{"formula": "Sc2GeSe4", "sg": "No. 160", "case": "As_Se defect (site 1 of 4), substituted fraction x = 1/16", "xc": "rVV10", "electronic density of states near the Fermi level (within about 0.4 eV) [states/eV per atom]": 0.265}
{"formula": "Ga2Co5Fe", "sg": "No. 139", "xc": "r²SCAN+rVV10", "electronic density of states near the Fermi level (within about 0.4 eV) [states/eV per atom]": 0.604, "spin polarisation in the vicinity of the Fermi level [%]": -47.31, "largest on-site spin moment [Bohr magnetons]": 3.067}
{"formula": "CoCu2Ba2O2SeS", "sg": "No. 65", "xc": "r2SCAN meta-GGA", "remark": "doubtful: the cell isn't fully relaxed", "electronic density of states near the Fermi level (within about 0.4 eV) [states/eV per atom]": 0.123, "spin polarisation in the vicinity of the Fermi level [%]": -64.24, "largest on-site spin moment [Bohr magnetons]": 2.486, "enthalpy of mixing ΔH_mix from the I4/mmm end members Ba2Cu2CoO2S2 and Ba2Cu2CoO2Se2 [meV/atom]": -9.876}
{"formula": "matlockite-type EuOCl", "case": "F_O defect, substituted fraction x = 1/8", "xc": "DFT (PBEsol)", "electronic density of states near the Fermi level (within about 0.4 eV) [states/eV per atom]": 1.946, "spin polarisation in the vicinity of the Fermi level [%]": 100, "net spin magnetic moment per cell [Bohr magnetons]": 49, "largest on-site spin moment [Bohr magnetons]": 6.152}